DFT results

Ba2NiF6, slab cut parallel to the (0001) plane, around 9 Å in thickness, indices relative to the ordered structure's axes | r2SCAN meta-GGA | net moment 0.22 μB per atom
Hf2CrRh (P4/mmm, tetragonal), (110) slab, film 4.5 angstroms in thickness | DFT (PBEsol) | work function 4.03 eV
LaScPd2Ga2 (P-3m1, trigonal), (10-10) slab, film 7.7 angstroms in thickness | HSE06 hybrid DFT | computed band gap 0.00 eV
ordered Rb2Cd0.5Zn0.5Sn (C2/m, monoclinic), Ag dopant on a Zn site, substitution level 1/4 | r²SCAN+D3(BJ)-ATM (remark: doubtful: the moment doesn't fit the electron count, so bands are partly filled on this k-mesh) | net spin moment of the cell 0.781 μB | largest spin moment on one atom 0.128 μB